| Formula | Symmetry | System | Method | Remark | Result |
|---|---|---|---|---|---|
| HfZrO4 | Pc | N on O's site, on the O site with 2 Hf + 1 Zr neighbours at a mean 2.11 Å, net spin 1 μB at charge 0 and 0 μB at charge -1, in a metastable form at charge -1 | HSE06 | one charge is never the lowest (negative U); the host also self-traps holes; such energies were too low in their lab check | vertical emission energy if radiative (hole capture at charge -1) 1.05 eV; vertical photoionization energy (hole release from charge 0) 3.49 eV |
| α-Al2O3 | R-3c | Ag on Al's site, net spin 1 μB at charge -1 and 0 μB at charge -2 | HSE06 | such energies were too low in their lab check | vertical emission energy if radiative (electron capture at charge -1) 2.86 eV; vertical photoionization energy (electron release from charge -2) 5.84 eV; vertical emission energy if radiative (hole capture at charge -2) 2.28 eV; vertical photoionization energy (hole release from charge -1) 5.25 eV |
| gallium nitride | - | P–Ca complex (PN–CaGa), net spin moment: 0 μB for charge +3, 1 μB for charge +2, metastable defect configuration for charge +3 | r²SCAN | it has rearranged away from the named sites; one charge is never the lowest (negative U); the same atoms are lower as another defect; one charge would lose its carrier to a band; such energies were too low in their lab check | vertical emission energy if radiative (electron capture at charge +3) 2.18 eV; vertical photoionization energy (hole release from charge +3) 0.19 eV |
| bixbyite In2O3 | Ia-3 | Cd on In's site, on the In site with 6 O neighbours at a mean 2.19 Å, net spin 1 μB at charge 0 and 0 μB at charge -1 | HISS | the host also self-traps holes; such values missed their lab check | vertical emission energy if radiative (hole capture at charge -1) 0.40 eV; vertical photoionization energy (hole release from charge 0) 1.79 eV |
| monoclinic hafnia | No. 14 | Ta–N complex (TaHf–NO), O site with Hf coordination number 3 and average bond distance 2.08 Å, supercell moment 1 μB for charge +3, 0 μB for charge +2, metastable atomic arrangement for charge +3 | HSE06 | one charge is never the lowest (negative U); the pair isn't bound at some charges; such energies were too low in their lab check | vertical emission energy if radiative (electron capture at charge +3) 3.08 eV; vertical photoionization energy (electron release from charge +2) 5.70 eV |
| diamond cubic Si | Fd-3m | B on Si's site next to Pt on Si's site, net spin 0 μB at charge +1 and 1 μB at charge 0 | DD-r2SCAN | such values missed their lab check | vertical emission energy if radiative (electron capture at charge +1) 0.80 eV; vertical photoionization energy (electron release from charge 0) 0.95 eV; vertical emission energy if radiative (hole capture at charge 0) 0.20 eV; vertical photoionization energy (hole release from charge +1) 0.35 eV |
| monoclinic zirconium dioxide | No. 14 | substitutional Ba on the Zr site (BaZr), M_tot = 1 μ_B at q = -1, M_tot = 0 μ_B at q = -2 | HISS | one charge is never the lowest (negative U); such values missed their lab check | vertical emission energy if radiative (electron capture at charge -1) 2.42 eV; vertical photoionization energy (electron release from charge -2) 5.66 eV |
| rutile (titanium dioxide) | - | substitutional Pd on the Ti site (PdTi), M_tot = 0 μ_B at q = 0, M_tot = 1 μ_B at q = -1 | r²SCAN | depends on the cell's size; the host also self-traps holes; such energies were too low in their lab check | vertical emission energy if radiative (hole capture at charge -1) 0.50 eV; vertical photoionization energy (hole release from charge 0) 1.96 eV |
| gallium arsenide | - | vacancy–Sn complex (VAs–SnGa), net spin moment: 1 μB for charge +1, 0 μB for charge 0, metastable defect configuration for charge +1 | r²SCAN | one charge is never the lowest (negative U); such energies were too low in their lab check | vertical emission energy if radiative (electron capture at charge +1) 0.12 eV; vertical photoionization energy (hole release from charge +1) 0.84 eV |
| rutile germania | - | substitutional Rh on the Ge site (RhGe), M_tot = 2 μ_B at q = +1, M_tot = 1 μ_B at q = 0 | DD-r2SCAN | such values missed their lab check | vertical emission energy if radiative (electron capture at charge +1) 3.15 eV; vertical photoionization energy (electron release from charge 0) 4.59 eV; vertical emission energy if radiative (hole capture at charge 0) 0.41 eV; vertical photoionization energy (hole release from charge +1) 1.85 eV |
| zinc oxide | - | vacancy–N complex (VZn–NO), M_tot = 2 μ_B at q = -1, M_tot = 1 μ_B at q = -2 | DD-r2SCAN | one charge is never the lowest (negative U); such values missed their lab check | vertical emission energy if radiative (electron capture at charge -1) 0.39 eV; vertical photoionization energy (electron release from charge -2) 2.21 eV; vertical emission energy if radiative (hole capture at charge -2) 1.14 eV; vertical photoionization energy (hole release from charge -1) 2.96 eV |
| aluminum nitride | - | substitutional As on the N site (AsN), M_tot = 1 μ_B at q = +1, M_tot = 0 μ_B at q = 0 | HISS | such values missed their lab check | vertical emission energy if radiative (electron capture at charge +1) 4.05 eV; vertical photoionization energy (electron release from charge 0) 5.83 eV; vertical emission energy if radiative (hole capture at charge 0) 0.79 eV; vertical photoionization energy (hole release from charge +1) 2.57 eV |